DFT results

[HSE] orthorhombic Au2 Ge1 Te3 in No. 44: calculated Eg = 0.00 eV
[HSE] rhombohedral Nb1 Sb2 Sr1 in No. 166: calculated Eg = 0.00 eV
[HSE12s] tetragonal Au7 Co1 in No. 139: calculated Eg = 0.00 eV
[GW (G₀W₀@PBE)] hexagonal P1 Pb1 Rb1 in No. 186 (remark: doubtful: the step to a band edge, which was taken from another method's bands, may not hold here): calculated Eg = 0.58 eV
[GGA-PBEsol] triclinic Au1 I6 Na1 in No. 2: calculated Eg = 0.83 eV
[HSE12s] monoclinic O9 Pb1 Sn4 in No. 5: calculated Eg = 3.97 eV
[PBEsol+DMFT] rhombohedral Fe3 In1 Mg2 in No. 166: calculated Eg = 0.00 eV
[HSE] tetragonal Ga1 Hg2 Li1 Te4 in No. 121: calculated Eg = 1.20 eV
[HSE12] FePO4 in I41/a, at 6 GPa: calculated Eg = 3.96 eV
[PBEsol0] He in Fm-3m, at 4 GPa: calculated Eg = 21.36 eV
[HSE] monoclinic ordered KInS1.5Te0.5 in No. 5: calculated Eg = 2.79 eV
[GGA-PBEsol] monoclinic ordered Mg2Si0.75Ge0.25O4 in No. 6: calculated Eg = 4.26 eV